DFT results

Compound	Method	Remark	Result
glassy As38Ge20S36.1Se5.9	a learned potential	-	density 3.576 g/cm³; number density 36.371 atoms/nm³; mean coordination 2.778
glassy Sb52Ge18Te20Se10	r²SCAN+rVV10	a learned potential made the glass	density 5.821 g/cm³; Young's modulus 31.140 GPa; mean coordination 2.973; mean bond length 2.768 Å; formation energy 0.049 eV/atom
glassy 53.8In2O3-36.9GeO2-9.2ZrO2 (mol%)	r²SCAN+rVV10	a learned potential made the glass	density 6.21 g/cm³
glassy In16As5Se79	r²SCAN+rVV10	a learned potential made the glass	density 4.819 g/cm³; Young's modulus 19.410 GPa; mean coordination 2.720; mean bond length 2.553 Å; formation energy -0.163 eV/atom
glassy 59.2ZrO2-29.1HfO2-11.7La2O3 (mol%)	r²SCAN+rVV10	a learned potential made the glass	density 6.694 g/cm³; Young's modulus 122.188 GPa; mean coordination of the cations 6.635; mean bond length 2.216 Å; formation energy -3.720 eV/atom
glassy B0.51Si0.49O1.004N0.494	r²SCAN+rVV10	a learned potential made the glass	density 2.215 g/cm³; Young's modulus 75.460 GPa; mean coordination of the cations 3.436; mean bond length 1.553 Å; formation energy -2.080 eV/atom
glassy 25Ta2O5-40GeO2-35WO3 (mol%)	r²SCAN+rVV10	a learned potential made the glass	density 5.696 g/cm³; Young's modulus 57.849 GPa; mean coordination of the cations 4.988; mean bond length 1.873 Å; formation energy -2.382 eV/atom
glassy 78SnO2-22ZnO (mol%)	r²SCAN+rVV10	a learned potential made the glass	density 6.399 g/cm³; Young's modulus 122.482 GPa; mean coordination of the cations 5.560; mean bond length 2.055 Å; formation energy -1.714 eV/atom